DFT results

PdPt<sub>2</sub>Sb<sub>2</sub> [R-3m], (10-11)-oriented surface, 10.3 Å thick film; SG4; work function φ: 4.62 eV
CoTe [P4/nmm], 2D sheet, 4 monolayers; rVV10; work function φ: 4.24 eV